[PBEsol on rescaled r2SCAN geometries] Au in Fm-3m, free-standing 1.31 nm diameter [111] nanowire, 55 atoms per repeat, 300 K, current along the wire (remark: not checked against measurements): G_ball (ΔE_F = -0.2 eV) = 6.02 G₀, G_ball (ΔE_F = -0.1 eV) = 7.80 G₀, G_ball (ΔE_F = +0.1 eV) = 12.8 G₀, G_ball (ΔE_F = +0.2 eV) = 11.4 G₀
[transition-state theory on optB88-vdW//r2SCAN+rVV10] amorphous SiO2 surface bearing 4.1 OH groups per nm², reaction O-H* + Ru(EtCp)2 → O-Ru(EtCp)* + EtCpH (Ru(EtCp)2 = bis(ethylcyclopentadienyl)ruthenium) at a full inhibitor layer of trimethoxy(propyl)silane (bound by Si(nPr)(OMe)3 + H* → SiC5H13O2* + CH4O; 2.8 per nm²), cell footprint 1.45 nm², gas pressure set to 10 Pa (remark: not checked against measurements; from a constrained structure, not a true saddle; one patch of a glass that a learned potential made; the slab has a lower form; with estimated vibrations): log10 k_fwd (k_fwd in s⁻¹, adsorbed reactant) at 250 °C = -54.2
[rev-vdW-DF2] dissociation of adsorbed C2H5 into adsorbed CH3CH and H on the Co/Si-terminated CoSi2(110) surface (remark: this method missed its lab check): activation energy from the adsorbed reactant = 0.52 eV
[ωB97M-V/SMD//B3LYP-D4 with no outer waters] aqueous [Ga(H3SiO4)2(H2O)4]⁺, octahedral, singlet, ligand bound by 2 O, protonated at O ×6; ligand, in any protonation state: silicate: q_IAO(Ga) = 1.32 e, IAO fragment charge averaged over the H3SiO4 ligands = -0.50 e, mean IAO fragment charge per aquo ligand = 0.17 e, IAO charge on the most positive H = 0.439 e
[a collision-limit estimate on ωB97M-V//PBE0-D3(BJ)] gas-phase reaction CrCl2 → CrCl + Cl (remark: not checked against measurements): log₁₀ of the upper-bound high-pressure-limit rate coefficient in s⁻¹ at 200 °C = -25.1, log₁₀ of the upper-bound high-pressure-limit rate coefficient in s⁻¹ at 300 °C = -18.0, log₁₀ of the upper-bound high-pressure-limit rate coefficient in s⁻¹ at 400 °C = -13.0
[PBE0-D3(BJ)/SMD//B3LYP-D4 with no outer waters] the aqueous equilibrium [Y(HO2)2(H2O)5]⁺ + HO2⁻ ⇌ [Y(HO2)3(H2O)3] + 2 H2O, ligand, in any protonation state: peroxide (remark: the same calculation in ωB97M-V/SMD missed its lab check; the method's mean absolute error on like measurements is 8.8 log units): base-10 logarithm of the binding constant K at 25 °C = 12.8
[hybrid DFT (HSE06)] MnP-type NiSi in #62, relaxed using the r2SCAN functional, b the shortest axis and c the longest: ballistic conductance per unit area across the (111) plane = 0.616 ×10¹⁵ S/m²
[LAK on r2SCAN geometries] a-InGaZnO4 model prepared by cooling at 270 K/ps, O atom (bonded to 1 In, 2 Ga and 1 Zn at 1.85 to 2.17 Å), melt-quench model no. 3, without defects (remark: such values missed their lab check; a learned potential made the glass): nuclear quadrupole coupling constant C_Q of ¹⁷O = 1.91 MHz
[DFT (r2SCAN)] monoclinic (P21/c) HfO2 with La on 12.5% of the cation sites and compensating vacancies on 3.12% of the O sites, stress-free, one quasi-random Hf28La4O62 cell (remark: not checked against measurements): energy relative to the polar orthorhombic Pca2_1 phase = -18.7 meV per formula unit
[r2SCAN+rVV10] ZrO2 with the monoclinic P21/c structure and 6.25% cationic substitution by Ge, lattice-matched to the polar phase's (001) plane under +2% biaxial strain, own minimum-energy orientation, cation disorder from a single Zr30Ge2O64 SQS (remark: not checked against measurements): shortest pseudocubic lattice parameter = 5.116 Å, intermediate axis length of the pseudocubic unit cell = 5.143 Å, maximum pseudocubic lattice parameter = 5.402 Å
[DFT (LDA)] polar orthorhombic (Pca21) Hf0.75Zr0.25O2 with Sr on 6.25% of the cation sites and compensating vacancies on 3.12% of the O sites, stress-free, one quasi-random Hf23Zr7Sr2O62 cell: one third of the trace of the static dielectric tensor at fixed strain = 22.0, static relative permittivity ε_r along the long axis a at constant strain = 19.9, κ along b (static, fixed strain) = 22.7, ε_cc(0) at fixed strain, c being the polar axis = 23.2
[RPBE ΔSCF on r2SCAN+rVV10 geometries] bare Rh(111), surface Rh atom (bonded to H and 9 Rh, and to B of the adsorbate; 0.1 Å above the adsorbate-free surface's top heavy atom; one of 2 alike) beside reacted B2H6 (split into B2H5 (on Rh) and H (on Rh)), coverage 1.01 per nm² (remark: its lab check passed, but had no case like this; other products may be lower): Rh 3d5/2 BE (vs. E_F, one-point calibration to experiment) = 307.29 eV, E_B(Rh 3d5/2) − E_B(substrate Rh 3d5/2) = 0.07 eV